## fluorinated (001)-oriented m-HfO₂ slab with 7.6 bridge-bonded F atoms per nm², intact adsorbed H2O2, coverage 0.95 per nm²
r2SCAN on r2SCAN+rVV10 geometries results
remark: one of several forms of this termination; the surface is metastable, as it has a lower form
shift of the vacuum level by the adsorbate (relative to the adsorbate-free surface): -0.11 eV

## hydroxylated wurtzite-phase ZnO(101̄0) carrying 3.0 terminal and 3.0 bridging OH with 3.0 co-adsorbed H₂O per nm², adsorbed product of the step O-H* + BCl3 → O-BCl2* + HCl, coverage 0.75 per nm²
r2SCAN on r2SCAN+rVV10 geometries results
remark: the product may have lower forms
shift of the vacuum level by the adsorbate (relative to the adsorbate-free surface): 0.36 eV

## Cl-terminated Si₀.₅Ge₀.₅(100)-(2×1) (one Cl per dimer atom), reacted Cl2 (split into 2 × Cl (on Si)), coverage 0.82 per nm²
r2SCAN on r2SCAN+rVV10 geometries results
remark: one random arrangement of the alloy; other products may be lower
shift of the vacuum level by the adsorbate (relative to the adsorbate-free surface): -0.05 eV

## α-cristobalite SiO₂(101) surface with 4.9 single silanol groups per nm², adsorbed product of the step O-Si(OEt)3* → O-SiH(OEt)2* + MeCH=O (earlier: Si(OEt)4 binds at O-H and loses OEt as EtOH), coverage 0.61 per nm²
r2SCAN on r2SCAN+rVV10 geometries results
remark: the product may have lower forms
shift of the vacuum level by the adsorbate (relative to the adsorbate-free surface): -0.57 eV

## hydroxylated monoclinic ZrO₂ (1̄11) facet with 4.5 μ-OH groups per nm², intact adsorbed Ta(NMe2)5, coverage 0.75 per nm²
r2SCAN on r2SCAN+rVV10 geometries results
remark: at best metastable, as a reacted form is lower; a bond of the surface opens
shift of the vacuum level by the adsorbate (relative to the adsorbate-free surface): 0.20 eV

## hydroxylated α-Al₂O₃(0001) surface with 15.3 bridging OH groups per nm², adsorbed product of the step O-H* + O-GaEt2* → (O)2GaEt* + C2H6 (earlier: GaEt3 binds at O-H and loses Et as C2H6), coverage 0.73 per nm²
r2SCAN on r2SCAN+rVV10 geometries results
remark: the product may have lower forms
shift of the vacuum level by the adsorbate (relative to the adsorbate-free surface): 0.27 eV